Hf-Zr compound Hf₂Zr₇ (No. 189), Ta_Zr center (11-fold site), 1 out of 21
functional: PBEsol
substitution energy: 0.6 eV

ordered Hf₀.₅Ti₀.₅Al (No. 123), Na_Hf center, 1 out of 8
functional: PBEsol
substitution energy: 2.1 eV

W2MoAl8 (C2/m), In substituting for Al (next to 7 Al and 5 W), 1 in 24
functional: HSE06
substitution energy: 1.3 eV

As₂Te₃ (No. 2), P_As center, 1 out of 14
functional: LDA
remark: doubtful: it includes the strain energy of another functional's geometry
substitution energy: 0.6 eV

strontium bismuth oxide (Sr₂Bi₂O₇) (No. 74), Ba_Sr center (site 1 of 2), 1 out of 8
functional: mBEEF
remark: doubtful: it includes the strain energy of another functional's geometry
substitution energy: 0.4 eV

iridium copper oxide (Ir₄Cu₃O₁₂) (No. 204), Au_Cu center, 1 out of 6
functional: optB88-vdW
remark: doubtful: it includes the strain energy of another functional's geometry
substitution energy: 1.6 eV

AlAsInSb (No. 160), Sn_Sb center (next to 1 Al and 3 In), 1 out of 8
functional: r²SCAN
substitution energy: 0.8 eV

La2Fe2Al2C (C2/m), Lu substituting for La, 1 in 8
functional: r2SCAN+rVV10+SOC
substitution energy: 0.0 eV

Pt-Ni-Cu-Al compound PtNi₂Cu₃Al₆ (No. 99), Ag_Ni center (site 1 of 2), 1 out of 8
functional: r2SCAN+rVV10
substitution energy: 1.7 eV

V-Cr compound V₃Cr₄ (No. 148), Ti_Cr center (next to 8 Cr), 1 out of 16
functional: LDA
remark: doubtful: it includes the strain energy of another functional's geometry
substitution energy: 0.4 eV

BaCa₂MgO₈Si₂ (No. 147), Ag_Ca center, 1 out of 6
functional: PBEsol
substitution energy: 7.6 eV

delta-Al₃Ni₂, Li_Al center (6-fold site), 1 out of 18
functional: AM05
remark: doubtful: it includes the strain energy of another functional's geometry
substitution energy: 1.6 eV

F₂K₂O₅P₂ (No. 15), Cs_K center, 1 out of 8
functional: HSE06
substitution energy: 0.2 eV

nickel gold telluride (Ni₃Au₃Te₈) (No. 166), Fe_Au center (4-fold site), 1 out of 6
functional: PET-OMat-S (machine-learned potential)
substitution energy: 0.6 eV

strontium platinum gold silicide (Sr₂Pt₃AuSi₄) (No. 115), Hg_Au center, 1 out of 4
functional: N12
substitution energy: 0.8 eV

Bi2WO6 (P42/mnm), N substituting for O (2-fold site), 1 in 24
functional: r2SCAN+D3(BJ)
substitution energy: 4.2 eV

rock-salt InSe (Fm-3m), Lu substituting for In, 1 in 16
functional: PBEsol
remark: doubtful
substitution energy: -2.6 eV

InAl5Sb6 (P3m1), Ge substituting for In, 1 in 4
functional: PBEsol
substitution energy: 0.9 eV

Nb₄S₂Se₂Ta (No. 12), P_S center, 1 out of 6
functional: SOGGA
substitution energy: 0.1 eV

Sr-Au-Bi compound SrAuBi (No. 194), Se_Bi center, 1 out of 8
functional: MACE-MPA-0 (machine-learned potential)
substitution energy: -0.8 eV

orthorhombic BeSiN2 (Pna21), V substituting for Si, 1 in 8
functional: r2SCAN+rVV10
remark: doubtful: it includes the strain energy of another functional's geometry
substitution energy: 2.1 eV

Ga₃O₁₄SbSi₂Sr₃ (No. 150), Pb_Ga center, 1 out of 6
functional: PBEsol
substitution energy: 4.1 eV

rubidium lithium cadmium fluoride (Rb₂LiCdF₆) (No. 225), K_Li center, 1 out of 4
functional: r²SCAN
remark: doubtful
substitution energy: 1.5 eV

Cd₅MgSe₄Te₂ (No. 156), Bi_Se center (site 3 of 4), 1 out of 12
functional: r2SCAN+D4
substitution energy: 2.8 eV